Computed values

Within rev-vdW-DF2, the band of the antisymmetric Si-C stretch of CH3 bonded to Si (mixed with the rock of CH3 bonded to Si; skeletal bend at Si bonded to two C and two N; the higher in wavenumber of 2 such; one mode per cell) at the reacting site after the step N-H* + SiMe2(NMe2)2 → N-SiMe2(NMe2)* + HNMe2 on β-Si3N4(0001) with NH2 and NH coverages of 6.0 and 6.0 nm⁻² (1.5 nm² cell) (remark: the product may have lower forms) is found to have a mean length of the stretching bonds of 1.882 Å.
Within HSE06, an O vacancy with 2 N in place of 2 O beside it near the interface of Al2O3 on GaN(0001) (0.8 Å into the amorphous Al2O3 from interface 1, the Ga face, (0001), of GaN against Al2O3) (remark: one site in one model; this method missed its lab check) is found to have an isotropic N-14 hyperfine coupling of the atom with the most spin (charge state +1) of 27.0 MHz.
Within HSE06, Y-site Ti in bixbyite yttrium oxide (in its lowest form at each charge) (remark: the supercell may bias an open shell's anisotropy; not checked against measurements) is found to have a slope of the formation energy with tensile biaxial strain in the (001) plane (charge -1, Fermi level at the valence band top) of 31 meV/%, a slope of the formation energy with tensile strain under uniaxial stress along [110] (charge -1, Fermi level at the valence band top, minimum over orientations) of 6 meV/% and a slope of the formation energy with tensile strain under uniaxial stress along [110] (charge -1, Fermi level at the valence band top, maximum over orientations) of 19 meV/%.
Within transition-state theory on HSE06-D3(BJ)//r²SCAN+rVV10, the reaction O-AlMeCl* + H2O → O-AlCl(OH)* + CH4 (co-reactant's ligand exchange; following O-H* + AlMe2Cl → O-AlMeCl* + CH4; the grafted Al is bonded to one O and one OH of the surface) on a-HfO2 surface with an areal OH density of 6.7 × 10¹⁴ cm⁻² (1.19 nm² cell) (remark: r2SCAN+rVV10 missed its lab check on barriers; one patch of a glass that a learned potential made; the barrier may be largely the molecule's release from another site) is found to have a log10 of the rate constant of crossing the barrier in s⁻¹ (from the adsorbed state, 300 °C) of 3.3 and a log10 of the rate constant of crossing the barrier in s⁻¹ (from the adsorbed state, 400 °C) of 4.6.
Within optB86b-vdW on r²SCAN geometries, W-site Sc in tungsten disilicide (WSi2) (I4/mmm) (rich limits set by the pure elements or spontaneous vacancies, ignoring other compounds) (remark: not checked against measurements; may not be converged with the cell's size) is found to have a solution energy (W-rich, Sc from bulk Sc) of 0.64 eV and a solution energy (Si-rich, Sc from bulk Sc) of -0.28 eV.
Within HSE06, a Pt interstitial in magnesium aluminate spinel (remark: a lower state may be missing; this method missed its lab check on levels) is found to have a zero phonon line (electron capture at charge +1) of 3.74 eV, a relaxation energy (electron capture at charge +1) of 1.17 eV, a mean phonon energy (electron capture at charge +1) of 79 meV, a lower bound on the Huang Rhys factor (electron capture at charge +1) of 14.7, a classical barrier to nonradiative capture (electron capture at charge +1) of 1.41 eV and an emission peak if radiative (electron capture at charge +1) of 2.57 eV.
Within HISS + one-dimensional multiphonon theory with HSE06 coupling, O-site F next to an O vacancy in low quartz (silica) (net spin 0 μB at charge +3 and 1 μB at charge +2, in a metastable form at charge +2) (remark: one charge is never the lowest (negative U); the pair isn't bound at some charges; an unsure charge correction; one vibration describes it poorly; from an extrapolated curve; other routes probably dominate; near or past the s-wave limit, so it only shows fast capture; such values missed their lab check badly, and real capture can be far faster) is found to have a direct multiphonon capture cross-section at 300 K (electron capture at charge +3) of 4e-13 cm².
A Cl atom (in Cl4Ta; bonded to Ta, and to Ga of the surface; Cl-Ta 2.40 Å, Cl-surface Ga 2.36 Å; one of 2 alike) of reacted TaCl5 (split into Cl4Ta (on Ga and O) and Cl (on Ga)) on bare β-Ga2O3(010) (coverage 0.73 per nm²) was studied in HSE06 ΔSCF on r²SCAN+rVV10 geometries (remark: not checked against measurements; the surface is metastable, as it has a lower form; other products may be lower), where its core-level Cl 2p3/2 binding-energy shift (relative to Cl bonded to Ta in gaseous TaCl5, a mean over 5 such atoms) equals -0.44 eV.
A N interstitial in monoclinic zirconia (net spin 0 μB at charge +3 and 1 μB at charge +2) was studied in DD-r²SCAN (remark: such values missed their lab check), where its emission width at 0 K (electron capture at charge +3) equals 0.66 eV.
Mn interstitial in a-Si3N4 (charge +1, mean over cells) was studied in r²SCAN+rVV10 on r²SCAN geometries (remark: not checked against measurements; a learned potential made the glass; the guest binds to a flaw of the glass in some cells; a lower path may be missing), where its barrier to migrate 10 Å from its lowest site equals 3.55 eV.
A Zn atom (bonded to 4 O at 1.89 to 2.05 Å) in amorphous In-Zn-O with In:Zn = 1:3 (defect-free, quenched sample 7) was studied in r²SCAN with semicore states (remark: such values missed their lab check; a learned potential made the glass), where its quadrupole coupling C_Q of ⁶⁷Zn equals -22.9 MHz.
the aqueous oxidation of the Si-C bond of Si(OH)F2-CH2SiH3 (a cluster model of SiC or SiCO) by H2SO5 (3 further explicit waters, etchant at 1 mol/L, its parts already together, multistep oxidation) was studied in ωB97M-V/C-PCM//B3LYP-D4 (remark: this method missed its lab check; probably too high, as this functional overestimates saddles with a long O-O bond), where its Gibbs energy barrier at 25 °C (largest rise from the reactants or any minimum reached first) equals 131.8 kJ/mol and its log10 of the Eyring rate per bond in s⁻¹ (25 °C, 1 mol/L of preassociated etchant) equals -10.3.
Al-site Re in aluminum nitride (AlN) (charge -1, spin 5/2, about C3v symmetry, nucleus: Al with 4 N at 1.85 to 1.90 Å, 3.22 Å from the atom with the most spin, mean of 3 alike) was studied in r²SCAN on HSE06 geometries (remark: the isotropic part lacks core polarization), where its isotropic ²⁷Al hyperfine coupling a equals 6.27 MHz and its axial ²⁷Al hyperfine coupling b (A∥ = a + 2b) equals 0.58 MHz.
Within HSE06, a W interstitial in gallium nitride (GaN) (charge +2, spin 1, about Cs symmetry, nucleus: Ga with 4 N at 1.90 to 2.00 Å, 2.84 Å from the atom with the most spin, mean of 2 alike) (remark: the isotropic part lacks core polarization) is found to have an isotropic ⁶⁹Ga hyperfine coupling a of 29.8 MHz and an axial ⁶⁹Ga hyperfine coupling b (A∥ = a + 2b) of 1.95 MHz.
Within HSE06 on r²SCAN geometries, a Ga atom (bonded to 4 O; 3.26 Å from the defect) at an O vacancy (charge +2; the missing O was bonded to 1 In and 2 Ga; nearest metals In at 1.9 Å, Ga at 2.5 Å, Ga at 2.6 Å, Ga at 3.0 Å and Ga at 3.3 Å) in amorphous 2:3:1 indium-gallium-zinc oxide (remark: such values missed their lab check; a learned potential made the glass) is found to have a quadrupole coupling C_Q of ⁷¹Ga of 14.3 MHz.
The band of the rock of CH3 bonded to N (the 3rd highest in wavenumber of 3 such; one mode per cell) at the reacting site before the step NMe2* + H* → HNMe2 (earlier: HNMe2 dissociates at a bond to H) on clean Ir(111) (1.0 nm² cell) was studied in PBEsol (remark: not checked against measurements), where its infrared intensity (per cell, field normal to the surface) equals 0.0 km/mol.
A Zn atom (with a share of the trapped electrons; neighbours O at 2.05, 2.13 and 2.17 Å; nearest metal Zn at 2.60 Å; 1.56 Å from the defect) at an O vacancy (charge 0; the missing O was bonded to 4 Zn; nearest metals Zn at 1.5 Å, Zn at 1.6 Å, Zn at 1.7 Å, Zn at 2.9 Å and Zn at 3.2 Å) in amorphous 5:1:6 indium-gallium-zinc oxide was studied in r2SCAN (remark: such values missed their lab check; a learned potential made the glass), where its quadrupole coupling C_Q of ⁶⁷Zn equals 19.8 MHz and its field-gradient asymmetry η equals 0.25.
Within detailed balance with unit sticking on rev-vdW-DF2, adsorbed CH3NC(CH3)NCH2 on Ni–Si-terminated NiSi(010) (lattice constants ordered b < a < c) (remark: this method missed its lab check on binding energies) is found to have a log10 of the desorption rate constant in s⁻¹ (200 °C) of -20.0, a log10 of the desorption rate constant in s⁻¹ (300 °C) of -13.1 and a log10 of the desorption rate constant in s⁻¹ (400 °C) of -8.2.
Within PBEsol, the C40 TaSi2(0001) / TaN(111) / C40 TaSi2(0001) trilayer whose rock-salt TaN spacer is 7 atomic planes thick and Ta-terminated (listed from the bottom up, matched at 3:7:3 surface cells, strained by up to 0.4%, each crystal's close-packed rows turned from the last one's by 17° then 17°) (remark: the same calculation in r2SCAN missed its lab check; an idealized interface) is found to have a work of adhesion (between the lower TaSi2 and the TaN) of 4.96 J/m².
Within RPBE//rev-vdW-DF2, the surface reaction Al(C2H5)I2* → AlI2* + C2H5* on η2 CuAl(001) (Al/Cu termination, b < c < a setting) (remark: this method puts whole depositions too far uphill) is found to have a reaction energy (each species adsorbed separately) of 0.22 eV.
A Ga atom (bonded to 4 O; to 5 O without the defect; 3.56 Å from the defect) at an O vacancy (charge +2; the missing O was bonded to 1 Ga and 2 Zn; nearest metals Zn at 1.8 Å, Ga at 1.9 Å, Zn at 2.2 Å, Ga at 3.1 Å and Zn at 3.4 Å) in amorphous Ga-Zn-O with Ga:Zn = 1:2 was studied in r2SCAN (remark: such values missed their lab check; a learned potential made the glass; includes a lasting rearrangement of the glass), where its quadrupole coupling C_Q of ⁷¹Ga equals -12.9 MHz and its field-gradient asymmetry η equals 0.50.
the reaction Al(EtCp)(CH3)2* → Al(EtCp)(CH3)* + CH3* on Al/Ir-terminated IrAl(110) was studied in harmonic transition-state theory on optB88-vdW//rev-vdW-DF2 (remark: the same calculation in rev-vdW-DF2 missed its lab check on barriers; an adsorbate's ring lies on the surface, and has nearly left its metal), where its log10 of the forward rate constant in s⁻¹ (200 °C) equals 9.5, its log10 of the forward rate constant in s⁻¹ (300 °C) equals 10.1, its log10 of the forward rate constant in s⁻¹ (400 °C) equals 10.6 and its log10 of the backward rate constant in s⁻¹ (300 °C, per site at unit coverages) equals 5.9.
The reaction Cu* + 2 Cl* + 2 H(Me2amd)(g) → Cu vacancy + Cu(Me2amd)2(g) + 2 HCl(g) (Me2amd = N,N'-dimethylacetamidinate) at a top Cu atom (originally bonded to 4 Cl) on (001) facet of CuCl2 (1.67 nm² cell) was studied in rev-vdW-DF2//r²SCAN+rVV10 (remark: r2SCAN+rVV10 missed its lab check on which materials etch; a lower magnetic state may exist; its electronic state is in doubt), where its overall reaction energy per atom removed equals 3.57 eV.
HCOOH* → HCO* + OH* over Ru(0001) precovered with 1,3-cyclohexadiene at 1.3 nm⁻² (1.59 nm² cell, chd: 1,3-cyclohexadiene) was studied in r²SCAN+rVV10//rev-vdW-DF2 (remark: the same calculation in rev-vdW-DF2 missed its lab check on clean surfaces' barriers; the search may have missed a lower arrangement of the layer), where its activation barrier from the adsorbed reactant equals 0.16 eV.